[DFT (r2SCAN)] rhombohedral ZrV₃C₄ [R-3m]: density of states within about 0.2 eV of the Fermi level = 0.479 states/eV per atom
[r2SCAN+SOC] Ca2MgPd3As4 [P-4m2], Au substituting for Pd (4-fold site), 1 in 12 (remark: doubtful: it includes the strain energy of another functional's geometry): substitution energy = 0.46 eV
[DFT (r2SCAN)] CaMgCu [P-62m], (10-10) surface, 6.5 Å film: surface energy = 0.85 J/m2
[DFT (PBEsol)] MoMnFeAl [P4mm]: density of states within about 0.4 eV of the Fermi level = 0.616 states/eV per atom
[vdW-DF3-opt1] trigonal La₃Se₂S [P-3m1], point defect I_S, 1-in-4 replacement: density of states within about 0.4 eV of the Fermi level = 0.632 states/eV per atom
[r2SCAN+SOC] tetragonal La₂AgZn₄Ge₃ [P-4m2], point defect Zn_La (q = 0), 30-atom host supercell: density of states within about 0.4 eV of the Fermi level = 0.261 states/eV per atom
[DFT (PBEsol)] SrNiGe3 [I4mm]: density of states within about 0.4 eV of the Fermi level = 0.331 states/eV per atom
[optB88-vdW] (001) orthorhombic FeCo₃Ge surface [Cmcm], film 4.0 angstroms in thickness: work function = 4.61 eV
[DFT (PBEsol)] monoclinic Li₃PTe₂Se₂ [Pc]: electron effective mass = 0.60 m_e
[DD-r2SCANH] Rb2PdSSe [Cmc21]: calculated widest gap near the Fermi level = 2.544 eV, calculated gap between filled and empty levels = 2.544 eV
[DFT (r2SCAN)] (110) monoclinic Sc₄AuSe₃ surface [P2/c], film 9.8 angstroms in thickness: density of states within about 0.2 eV of the Fermi level = 0.721 states/eV per atom
[WC] tetragonal TiFe₂Al₅ [I4/mmm], point defect Cd_Al (13-fold site), 1-in-20 replacement (remark: doubtful: it includes the strain energy of another functional's geometry): substitution energy = 1.07 eV